{"compound": "triclinic H2Zn4AsPO10", "space_group": "P1", "method": "DFT-PBE", "remark": "doubtful: it includes the strain energy of another functional's geometry", "energy of mixing from HZn2PO5 and HZn2AsO5 in the P-1 structure [meV/atom]": 1.853}